| compound | space group | system | functional | remark | result | experiment |
|---|---|---|---|---|---|---|
| CrSnO4 (chromium tin oxide) | #119 | (1 0 0) surface plane, 7.6 Å thick film | HSE06 | - | electron affinity 4.79 eV | - |
| HfZrV4 intermetallic | #216 | neutral antisite Zr on the vanadium sublattice (Zr_V), periodic cell with 24 atoms | r2SCAN+SOC | - | density of states within about 0.4 eV of the Fermi level 1.723 states/eV per atom | - |
| MgCu5 intermetallic | - | (110)-oriented slab, ~10 Å thick ({311} of the parent cubic lattice), outermost Cu replaced by Pd | PBEsol | - | work function 4.76 eV | - |
| MgPd5Al4 intermetallic | #123 | - | HSE06 | - | density of states within about 0.2 eV of the Fermi level 0.295 states/eV per atom | - |
| CaZnOS(11-20) | #186 | 5.6 Å thick film | PBEsol | - | ionization potential 5.15 eV | - |
| Ge5SSe3Te(11-20) | #160 | 7.9 Å thick film | HISS | - | calculated smallest direct gap 1.596 eV | - |
| MgCdZn2O4 (magnesium cadmium zinc oxide) | #82 | As incorporated on the O sublattice (As_O), 1 of 16 replaced | r2SCAN | - | lattice constant a 4.742 Å; lattice constant c 9.486 Å; mean distance from the doped site to its 4 nearest neighbours 2.405 Å; change in volume per atom 4.228 % | - |
| ScHfIrCu intermetallic | #216 | (1 1 0) surface plane, 11.4 Å thick film | HSE06 | doubtful: it includes the strain energy of another functional's geometry | surface energy 1.62 J/m² | - |
| CoNiCu intermetallic | #129 | (1 0 0) surface plane, 6.2 Å thick film | PBEsol | - | calculated band gap 0.00 eV | - |
| Y3AlInN5 (yttrium aluminum indium nitride) | #44 | - | rev-vdW-DF2 | doubtful: it includes the strain energy of another functional's geometry | energy of formation -1.24 eV per atom | - |
| HfMn5O6 (hafnium manganese oxide) | #174 | - | PBEsol | not the ground state | net moment 1.63 μB per atom | - |
| Ti2Te | I4/mmm | (101) surface, 13.0 Å film | PBEsol | - | density of states within about 0.2 eV of the Fermi level 1.320 states/eV per atom | - |
| CaLa4Ag5 | P4/mmm | (110) surface, 7.8 Å film | r2SCAN | - | calculated band gap 0.00 eV | - |
| Mg5Zn3O8 (magnesium zinc oxide) | #6 | - | r2SCAN | - | lattice constant a 5.175 Å; lattice constant b 2.991 Å; lattice constant c 9.910 Å | - |
| Sc3P2 | Pnma | - | WC | doubtful: it includes the strain energy of another functional's geometry | energy of formation -1.38 eV per atom | - |
| InP (indium phosphide) | #136 | (0 0 1) surface plane, 10.4 Å thick film | vdW-DF3-opt2 | - | ionization potential 5.25 eV | InP (F-43m): ionisation energy = 5.7 eV (sum of gap and electron affinity) |
| Cu2AlTeSe2(1 0 0) | #36 | 17.7 Å thick film | HSE06 | - | density of states within about 0.2 eV of the Fermi level 0.460 states/eV per atom | - |
| SnGe5 | P21/m | Ga substituting for Sn, 1 in 8 | MACE-MPA-0 (machine-learned potential) | - | substitution energy -0.14 eV | - |
| HfSTe | - | Br incorporated on the S sublattice (Br_S) in a sheet, dopant: Br, 12.5% | LDA | - | work function 4.89 eV | - |
| La3AgO6 (lanthanum silver oxide) | #10 | Se incorporated on the O sublattice (Se_O) (next to 4 La), dopant: Se, 16.7% | HSE06 | - | calculated widest gap near the Fermi level 2.139 eV; calculated gap between filled and empty levels 0.511 eV | - |
| coesite (SiO2) | - | - | SevenNet-l3i5+D3(BJ) (machine-learned potential) | - | energy of formation -2.81 eV per atom | formation enthalpy = -906 kJ/mol (coesite) |
| alpha-OsP4 | - | - | r2SCAN | - | energy of formation -0.45 eV per atom | - |
| SrCaMgP2 (strontium calcium magnesium phosphide) | - | (110)-oriented slab, slab thickness of about 8 Å, indexed in the ordered cell, Ca atoms nearest the surface replaced with Cd | HSE06 | - | ionization potential 4.20 eV | - |
| InHBr(0 0 1) | #12 | 4.5 Å thick film | PET-OMAD-S (machine-learned potential) | - | surface energy 0.09 J/m² | - |
| CaIn2PbBr6 (calcium indium lead bromide) | #146 | - | HSE06 | - | volume 37.8 Å³ per atom | - |
| YPdAl | Pnma | (001) surface, 3.8 Å film | HSE03 | - | work function 2.84 eV | - |
| CoBiAsO5 | P-1 | - | B1WC | - | calculated widest gap near the Fermi level 3.224 eV; calculated gap between filled and empty levels 3.224 eV; largest spin moment on one atom 2.694 μB | - |
| Rh2Pt3 intermetallic | #139 | neutral antisite Pt on the Rh sublattice (Pt_Rh), in the rhodium-rich limit, using a cell of 45 atoms | PET-OMat-S (machine-learned potential) | - | defect formation energy 0.07 eV | - |
| Ca2MnO4 (calcium manganese oxide) | #55 | (0 1 0) surface plane, 13.9 Å thick film | PBEsol+DMFT | - | largest lasting moment of a d shell in the paramagnet 3.013 μB; largest instantaneous moment of a d shell 3.206 μB | - |
| LiYCu2P2 (lithium yttrium copper phosphide) | - | (10-10)-oriented slab, thickness: approx. 14 Å | rMS-RPBEl | - | density of states within about 0.2 eV of the Fermi level 0.104 states/eV per atom | - |
| PbSnS2 (lead tin sulfide) | #156 | Sb incorporated on the Pb sublattice (Sb_Pb), 1 of 9 replaced | r2SCAN+rVV10 | - | lattice constant a 3.967 Å; lattice constant c 7.863 Å; mean distance from the doped site to its 3 nearest neighbours 2.501 Å; change in volume per atom -0.072 % | - |
| Pd2Ni3GeSi3 | Amm2 | neutral Ge vacancy, 36-atom cell | HSE06 | - | density of states within about 0.4 eV of the Fermi level 0.279 states/eV per atom | - |